According to B2GP-PLYP-D3(BJ)//ωB97X-D3(BJ), the gas-phase ion-pair formation e⁻ + WBr6 → WBr5⁺ + Br⁻ + e⁻ (remark: not checked against measurements) has an Eth (thermochemical, 0 K) of 6.45 eV. At the HSE06 hybrid DFT level, the point defect C_i in C (Fd-3m) (charge +1, spin 1/2, about D2 symmetry, nucleus: C with 3 C at 1.28 to 1.41 Å, part of the defect and with the most spin, mean of 2 alike) shows an isotropic HFCC for ¹³C of 34.4 MHz, a b(¹³C) (where A∥ = a + 2b) of 43.4 MHz, an atomic spin population (Voronoi partitioning) of 0.350 electrons, a s-projected spin magnetization within the atom's PAW sphere of 0.012 electrons and an atomic p spin population ρp (PAW sphere) of 0.221 electrons. According to binary-encounter-Bethe (BEB) theory on Hartree-Fock orbitals with an ωB97M-V threshold, gaseous CrCl4 (name: chromium tetrachloride) (remark: not checked against measurements; its ionization threshold is unsure; Hartree-Fock's electronic state may differ from DFT's) has a 100 eV total electron ionisation (EI) cross-section of 14.7 Å², a 200 eV total electron ionisation (EI) cross-section of 11.6 Å², a 500 eV total electron ionisation (EI) cross-section of 6.81 Å² and a 1000 eV total electron ionisation (EI) cross-section of 4.13 Å². According to r2SCAN+rVV10, homoepitaxial Ru cluster of 4 atoms on Ru(0001) (most stable isomer not lying flat on the surface) has a minimum Ru–Ru distance within the cluster of 2.36 Å, a nearest-neighbor distance to a surface Ru atom of 2.39 Å, a total Bader charge of the cluster of -0.01 e, a Hirshfeld net spin population N↑ − N↓ of the cluster of 3.7 μB and a cluster–substrate binding energy excluding the relaxation of the detached cluster (positive = bound) of 12.70 eV. According to HSE06-D3//r2SCAN+rVV10, BCl3 on F-functionalized α-cristobalite SiO2(101) (4.9 F per nm²) (adsorbed without dissociation, 0.61/nm²) (remark: not checked against measurements) has an energy of adsorption, negative when adsorption is favorable of -0.37 eV. According to DFT (PBEsol), lanthanum-doped AlN, hexagonal BN-like polymorph with planarity enforced, 16.7% cation-site doping (in-plane cell vectors of the wurtzite phase's (0001) plane scaled by +1% biaxial strain, one special quasi-random Al40La8N48 cell) (remark: not checked against measurements) has an energy referenced to the wurtzite film of 370.9 meV per formula unit. According to a mean-field microkinetic model on r2SCAN+rVV10//rev-vdW-DF2 (worse than guessing on published processes), thermal-mode ALD Mo on Mo(110) (precursor: MoI4, co-reactant: Si2H6) (doses: 10 Pa for 2 s then 100 Pa for 10 s, with 5 s purges) (remark: this model missed its lab check; self-limited growth, with solid Mo5Si3 favoured) has a net Mo GPC at 300 °C of 7.9 atoms/nm². At the RPBE//rev-vdW-DF2 level, the reaction 3 IrF6(g) + 19/6 Si3H8(g) → Ir3Si5(s) + 9/2 SiF4(g) + 38/3 H2(g) (remark: this method missed its lab check, putting depositions too far uphill) shows a reaction energy from total electronic energies of -44.19 eV, a ΔrG at 200 °C, pi = 1 bar for every gas of -49.58 eV, a ΔrG at 300 °C, pi = 1 bar for every gas of -50.59 eV and a ΔrG at 400 °C, pi = 1 bar for every gas of -51.62 eV. At the LDA on r2SCAN+rVV10 geometries level, a free-standing (100) film of 6 cation layers cut from polar orthorhombic (Pca21) ZrO2 (polar axis c, 1×2 cell, bare, doped with 2 Al for Zr and 1 O vacancy per 51 Å² cell, dopants in the middle layers) (remark: not checked against measurements; includes the doped film's leaving its phase) shows an Al incorporation energy with corundum as the source and monoclinic ZrO2 as the sink of 0.828 eV per Al and an abs. change in face-to-face E_vac offset (doped vs. undoped) of 0.22 eV. At the transition-state theory on optB88-vdW//r2SCAN+rVV10 level, the reaction [C4H10N]* + MoO2Cl2 → Cl* + [C4H10N]MoO2Cl* at a full inhibitor layer of butylamine (bound by BuNH2 + OH* → C4H10N* + H2O; 3.6 per nm²), less one molecule per cell, on amorphous Al2O3 with 7.2 OH per nm² (1.11 nm² cell, gas at 10 Pa) (remark: not checked against measurements; an unconfirmed saddle; one patch of a glass that a learned potential made; other bonds change too; the product can fall back, so it assumes a further step that takes 1 s; the slab has a lower form; with estimated vibrations) shows a log10 of the net turnover frequency in s⁻¹ at 250 °C, neglecting competing reactions of -0.3, a log10 of the net turnover frequency in s⁻¹ at 400 °C, neglecting competing reactions of -0.8 and a log10 of the net turnover frequency in s⁻¹ at 550 °C, neglecting competing reactions of -3.0. At the ωB97X-D3(BJ) level, the product complex of the gas-phase ligand exchange Cu(iPr-amd) + AlH3 → CuH + AlH2(iPr-amd) (singlet; iPr-amd: N,N'-diisopropylacetamidinate) shows a separation of the aluminum and nitrogen atoms between which the reaction forms a bond of 1.90 Å and a MBO of the Al–N bond that forms in the reaction of 1.42. According to transition-state theory on rev-vdW-DF2//r2SCAN+rVV10, the reaction MoO2Cl2 → MoO2Cl* + Cl* at a full inhibitor layer of 3-hexyne (bound by hexyne → C6H9* + ½ H2; 3.0 per nm²), less one molecule per cell, on bare Pt(111) slab (1.67 nm² surface unit cell, gas-phase pressure of 10 Pa) (remark: not checked against measurements; from a constrained structure, not a true saddle; with estimated vibrations) has an Arrhenius activation energy for reaction from the adsorbed state (400 °C) of 0.25 eV, a base-10 logarithm of the unimolecular rate constant from the adsorbed state in s⁻¹ at 400 °C of 11.4, a log10 of the reverse rate constant in s⁻¹ at 400 °C of 11.2 and a log10(forward TOF / s⁻¹) at 400 °C, without the back reaction of 4.2. At the LAK on r2SCAN geometries level, an O atom (bonded to 2 In and 2 Zn; 3.97 Å from the defect) at interstitial H (charge -1; as a hydroxyl; nearest metals Zn at 2.4 Å, In at 2.5 Å, Zn at 2.6 Å, In at 2.6 Å and Zn at 2.8 Å) in amorphous indium-zinc oxide (1:3 In:Zn) (remark: such values missed their lab check; a learned potential made the glass; metals trap two of the electrons, and in HSE06 such forms are almost never as stable as charge +1; includes a lasting rearrangement of the glass) shows a ¹⁷O C_Q of 2.79 MHz. According to r2SCAN+rVV10, the short-circuited Mo(110)/Pca2_1-Hf0.5Zr0.5O2(001)/Mo(110) heterostructure (8 cation planes thick, ordered alloy, bcc Mo strained to fit the film, abrupt single-domain model, polarization counted from cubic fluorite, with Ti in place of all the outermost cations at its top interface, polarized away from the top interface, at the interface that the polarization points away from) (remark: not checked against measurements) has a d(outermost film cations–first electrode plane) of 2.89 Å, a corrugation of the electrode plane nearest the film of 0.21 Å, a QTAIM charge per unit area on the closer half of the electrode of 4.69 e/nm², a mean Bader charge on the outermost oxygen atoms of the film of -1.17 e and a maximum vertical offset Δz of the film's O from its outermost cations (positive toward the electrode) of 1.62 Å. At the DD-r2SCAN level, the point defect W_i in zinc-blende Si0.5Ge0.5 (F-43m) (chemically ordered alloy, total spin moment of 1 μ_B in the +1 charge state and 0 μ_B in the 0 charge state) (remark: such values missed their lab check) shows a ΔE_rel at q = +1, initial geometry q = 0 of 0.09 eV, a Huang-Rhys parameter for charge state +1, from the relaxed geometry of charge state 0 of 5.1, an effective phonon frequency ħΩ for charge state +1 in the +1/0 configuration coordinate diagram of 17 meV, a ΔE_rel at q = 0, initial geometry q = +1 of 0.09 eV, a Huang-Rhys parameter for charge state 0, from the relaxed geometry of charge state +1 of 4.7 and an effective phonon frequency ħΩ for charge state 0 in the +1/0 configuration coordinate diagram of 19 meV. At the r2SCAN meta-GGA level, an O atom (bonded to 2 In and 2 Zn; 3.53 Å from the defect) at an O vacancy holding one H (charge +1; as H on metal; the missing O was bonded to 1 In, 1 Ga and 1 Zn; nearest metals In at 2.1 Å, Zn at 2.4 Å, Ga at 3.3 Å, In at 3.5 Å and Zn at 3.7 Å) in low-density amorphous InGaZnO4 (5.24 g/cm³) (remark: such values missed their lab check; a learned potential made the glass; includes a lasting rearrangement of the glass) shows a ¹⁷O C_Q of -1.75 MHz and an electric field gradient asymmetry parameter of 0.56.